DFT results

crystal & symmetry & case & theory & remark & result \\
\hline
Co2Pt & I41/amd & (001) surface, 11.0 Å film & DFT-PBEsol & - & density of states N(E) averaged over approximately E$_{F}$ ± 0.2 eV 1.262 states/eV per atom; largest local magnetic moment (spin contribution) 1.986 Bohr magnetons \\
(100)-oriented Ta$_{3}$Mo surface & P2$_{1}$/m, no. 11 & 10.6 Å thin film & mBEEF & doubtful: it includes the strain energy of another functional's geometry & surface energy σ 2.88 J m⁻² \\